Computed values

crystal	space group	theory	mean atomic volume [Å³/atom]
monoclinic Ba2 Ge1 Te3	C2/c	r2SCAN+rVV10	38.7
hexagonal B6 Sc1 V2	P6/mmm	DFT-r2SCAN	8.5
triclinic Mg1 Mo2 O10 P2	P-1	r2SCAN+U	12.0
orthorhombic Ba2 Cu1 Zn3	Fmmm	DFT-r2SCAN	27.3
WPt6Cu	P4/mmm	DFT-r2SCAN	14.8
BiSbTe2	P3m1	r2SCAN+rVV10	34.4
hexagonal B2 Ir3 Sr1	P6/mmm	DFT-r2SCAN	13.7
tetragonal B2 P1 Ru5 Ta2	P4/mbm	DFT-r2SCAN	12.4
tetragonal Al1 Sb2 Zn1	I-42d	r2SCAN+rVV10	28.3
ErMnSi	Pnma	DFT-r2SCAN	18.5
tetragonal Cs2 O2 Pt1	I4/mmm	r2SCAN+rVV10	26.9
NaPbVO4	P21/m	r2SCAN+rVV10	15.3
tetragonal Ga4 Sc3	I4/mmm	DFT-r2SCAN	19.1
trigonal Cu4 Zn2 Zr3	P-3m1	DFT-r2SCAN	15.7
La2RhIr3P4	P-4m2	DFT-r2SCAN	17.1
tetragonal As4 La2 Mn1 Rh3	P-4m2	DFT-r2SCAN	19.0
tetragonal Mg1 Zn1 Zr4	P4/mmm	DFT-r2SCAN	21.9
Ba3NpTi2O9	P-3m1	r2SCAN+U	14.2
monoclinic Cl8 Np1 Pu2	C2/m	r2SCAN+rVV10	25.4
monoclinic Ag1 Cl6 Cs3 K2	C2/m	r2SCAN+rVV10	32.9
cubic Au1 Ca2 Pt1	Fm-3m	DFT-r2SCAN	22.1
orthorhombic Co1 Na1 Np2 S4	Cmcm	DFT-r2SCAN	23.1
orthorhombic In1 La1 Mg2 Sn1	Cmcm	DFT-r2SCAN	26.3
monoclinic La1 Ru1 Zn2	C2/c	DFT-r2SCAN	19.6